Calculated properties

InAs/In0.875Al0.125As0.5625Sb0.4375 heterostructure on InAs(001) by HSE06+SOC → conduction band step from InAs to In0.875Al0.125As0.5625Sb0.4375 0.375 eV, valence band step from In0.875Al0.125As0.5625Sb0.4375 to InAs -0.399 eV, calculated Eg(InAs) 0.300 eV, calculated Eg(In0.875Al0.125As0.5625Sb0.4375) 0.276 eV
In0.375Al0.1875Ga0.4375As/InAsP (75% P) heterostructure on InP(001) by HSE06+SOC → conduction band step from In0.375Al0.1875Ga0.4375As to InAs0.25P0.75 -0.0508 eV, valence band step from InAs0.25P0.75 to In0.375Al0.1875Ga0.4375As 0.218 eV, calculated Eg(In0.375Al0.1875Ga0.4375As) 0.926 eV, calculated Eg(InAs0.25P0.75) 1.09 eV
Si0.625Ge0.375/Si0.375Ge0.625 on Si(001) by HSE06+SOC → conduction band step from Si0.625Ge0.375 to Si0.375Ge0.625 0.101 eV, valence band step from Si0.375Ge0.625 to Si0.625Ge0.375 -0.265 eV, calculated Eg(Si0.625Ge0.375) 0.856 eV, calculated Eg(Si0.375Ge0.625) 0.693 eV
CdSe/HgZnTe (6.25% Hg) heterostructure on ZnTe(001) by HSE06+SOC → conduction band step from CdSe to Hg0.0625Zn0.9375Te 1.22 eV, valence band step from Hg0.0625Zn0.9375Te to CdSe -0.824 eV, calculated Eg(CdSe) 1.38 eV, calculated Eg(Hg0.0625Zn0.9375Te) 1.77 eV
β-(Al0.25Ga0.75)2O3/β-(Al0.75Ga0.25)2O3 heterostructure on β-(Al0.25Ga0.75)2O3(001) by a dielectric-dependent hybrid+SOC → conduction band step from β-(Al0.25Ga0.75)2O3 to β-(Al0.75Ga0.25)2O3 0.936 eV, calculated Eg(β-(Al0.25Ga0.75)2O3) 5.55 eV, calculated Eg(β-(Al0.75Ga0.25)2O3) 6.75 eV
Al0.3125Ga0.6875As/GaAs0.3125P0.6875 on GaAs(001) by HSE06+SOC → conduction band step from Al0.3125Ga0.6875As to GaAs0.3125P0.6875 -0.0620 eV, valence band step from GaAs0.3125P0.6875 to Al0.3125Ga0.6875As 0.000578 eV, calculated Eg(Al0.3125Ga0.6875As) 1.72 eV, calculated Eg(GaAs0.3125P0.6875) 1.66 eV
SiGe (81.25% Ge)/SiGe (46.875% Ge) heterostructure on Si0.25Ge0.75(001) by HSE06+SOC → conduction band step from Si0.1875Ge0.8125 to Si0.53125Ge0.46875 -0.362 eV, valence band step from Si0.53125Ge0.46875 to Si0.1875Ge0.8125 0.237 eV, calculated Eg(Si0.1875Ge0.8125) 0.932 eV, calculated Eg(Si0.53125Ge0.46875) 0.807 eV
β-Al0.75Ga1.25O3/β-Al1.25In0.5Ga0.25O3 on β-Al1.25In0.5Ga0.25O3(010) by a dielectric-dependent hybrid+SOC → conduction band step from β-Al0.75Ga1.25O3 to β-Al1.25In0.5Ga0.25O3 -0.330 eV, calculated Eg(β-Al0.75Ga1.25O3) 5.71 eV, calculated Eg(β-Al1.25In0.5Ga0.25O3) 5.59 eV
β-Al0.5In0.5GaO3/β-In0.5Ga1.5O3 on β-Al0.25In0.5Ga1.25O3(010) by a dielectric-dependent hybrid+SOC → conduction band step from β-Al0.5In0.5GaO3 to β-In0.5Ga1.5O3 -0.372 eV, calculated Eg(β-Al0.5In0.5GaO3) 4.66 eV, calculated Eg(β-In0.5Ga1.5O3) 4.42 eV
MgS0.9375Se0.0625/Hg0.1875Zn0.5625Cd0.25S0.4375Se0.4375Te0.125 on InP(001) by HSE06+SOC → conduction band step from MgS0.9375Se0.0625 to Hg0.1875Zn0.5625Cd0.25S0.4375Se0.4375Te0.125 -1.36 eV, valence band step from Hg0.1875Zn0.5625Cd0.25S0.4375Se0.4375Te0.125 to MgS0.9375Se0.0625 -1.34 eV, calculated Eg(MgS0.9375Se0.0625) 4.12 eV, calculated Eg(Hg0.1875Zn0.5625Cd0.25S0.4375Se0.4375Te0.125) 1.41 eV
ZnCdS (6.25% Zn)/In0.9375Ga0.0625As0.875P0.125 heterostructure on Hg0.5Cd0.5S(110) by HSE06+SOC (remark: this method failed a lab check: barrier for electrons) → conduction band step from Zn0.0625Cd0.9375S to In0.9375Ga0.0625As0.875P0.125 -0.127 eV
SiGe (31.25% Ge)/SiGe (84.375% Ge) heterostructure on Si0.5Ge0.5(001) by HSE06+SOC → conduction band step from Si0.6875Ge0.3125 to Si0.15625Ge0.84375 0.373 eV, valence band step from Si0.15625Ge0.84375 to Si0.6875Ge0.3125 -0.471 eV, calculated Eg(Si0.6875Ge0.3125) 0.893 eV, calculated Eg(Si0.15625Ge0.84375) 0.794 eV
In0.1875Al0.1875Ga0.625N/InGaN (31.25% In) heterostructure on ZnO(0001) by HSE06+SOC → conduction band step from In0.1875Al0.1875Ga0.625N to In0.3125Ga0.6875N -0.535 eV, calculated Eg(In0.1875Al0.1875Ga0.625N) 2.85 eV, calculated Eg(In0.3125Ga0.6875N) 1.98 eV
InGaAs (56.25% In)/In0.5Al0.4375Ga0.0625As heterostructure on In0.375Al0.625As(001) by HSE06+SOC → conduction band step from In0.5625Ga0.4375As to In0.5Al0.4375Ga0.0625As 0.440 eV, valence band step from In0.5Al0.4375Ga0.0625As to In0.5625Ga0.4375As 0.275 eV, calculated Eg(In0.5625Ga0.4375As) 0.625 eV, calculated Eg(In0.5Al0.4375Ga0.0625As) 1.34 eV
In0.375Ga0.625As/In0.625Ga0.375As on InP(001) by HSE06+SOC → conduction band step from In0.375Ga0.625As to In0.625Ga0.375As -0.0792 eV, valence band step from In0.625Ga0.375As to In0.375Ga0.625As 0.0132 eV, calculated Eg(In0.375Ga0.625As) 0.602 eV, calculated Eg(In0.625Ga0.375As) 0.536 eV
InP/InPSb (37.5% Sb) heterostructure on InAs0.625P0.375(001) by HSE06+SOC → conduction band step from InP to InP0.625Sb0.375 -0.0116 eV, valence band step from InP0.625Sb0.375 to InP -0.613 eV, calculated Eg(InP) 1.15 eV, calculated Eg(InP0.625Sb0.375) 0.526 eV